{"compound": "4H-ZnS", "system": "substitutional Sb on the Zn site (SbZn) (site 1 of 2), 1 of 16 replaced", "method": "DFT-PBE", "lattice constant a [Å]": 3.867, "lattice constant c [Å]": 12.88, "mean distance from the doped site to its 4 nearest neighbours [Å]": 2.703, "change in volume per atom [%]": 3.258}
{"compound": "(001)-oriented B1 NaBr surface", "system": "12.1 Å thin film", "experiment": "surface energy = 0.178 J/m² ((001) face, extrapolated to 0 K, cleavage or contact angle)", "method": "DFT-r2SCAN", "remark": "doubtful: it includes the strain energy of another functional's geometry", "surface energy [J/m²]": 0.2}
{"compound": "(11-20)-oriented rhombohedral Ca2NI surface", "space_group": "R-3m", "system": "3.8 Å thin film", "method": "HSE06@PBE", "ionization energy [eV]": 4.0}
{"compound": "Ta", "space_group": "Im-3m", "system": "Au substituting for Ta, 1 in 32", "method": "DFT-PBE", "density of states within about 0.4 eV of the Fermi level [states/eV per atom]": 1.123}
{"compound": "trigonal Al2SeS", "space_group": "P-3m1", "system": "ultrathin sheet, 3 ML", "method": "HSE06@PBE", "calculated smallest direct gap [eV]": 3.247}
{"compound": "trigonal In6SbAs2P3", "space_group": "P31m", "system": "substitutional Pb on the In site (PbIn) (next to 1 As and 3 P), 16.7% Pb doping", "method": "DFT-HSE06", "remark": "doubtful", "net spin moment of the cell [μB]": 0.250, "largest spin moment on one atom [μB]": 0.024}
{"compound": "trigonal indium gallium aluminum nitride In3Ga2AlN6", "space_group": "P3m1", "system": "substitutional Ge on the In site (GeIn) (site 3 of 3), 1 of 9 replaced", "method": "DFT (LDA)", "calculated widest gap near the Fermi level [eV]": 0.397, "calculated gap between filled and empty levels [eV]": 0.000}
{"compound": "(001)-oriented orthorhombic titanium nickel germanide TiNiGe surface", "space_group": "Pnma", "system": "10.5 Å thin film", "method": "DFT (LDA)", "mean distance to the nearest neighbour [Å]": 2.402, "distance between the film's outermost nuclei [Å]": 9.167, "shortest distance between two atoms [Å]": 2.289}
{"compound": "cubic magnesium silver telluride Mg3Ag2Te4", "space_group": "P-43m", "system": "substitutional Sb on the Te site (SbTe), 1 of 16 replaced", "method": "PET-OMAD-S (machine-learned potential)", "substitution energy [eV]": 1.6}
{"compound": "orthorhombic SnGeSi2O8", "space_group": "Pmmm", "method": "DFT-PBEsol", "transverse speed of sound in a polycrystal [km/s]": 4.978, "elastic Debye temperature [K]": 781.2}
{"compound": "gallium arsenide GaAs", "system": "(110) face, 22.0 Å thin film", "experiment": "electron affinity = 4.07 eV (single crystal, (110) face, photoelectric threshold minus gap)", "method": "MS2", "electron affinity [eV]": 4.1}
{"compound": "titanium selenide TiSe2", "system": "ultrathin sheet, biaxial strain ε∥ = +3%", "method": "GFN1-xTB (tight binding)", "density of states within about 0.4 eV of the Fermi level [states/eV per atom]": 1.041}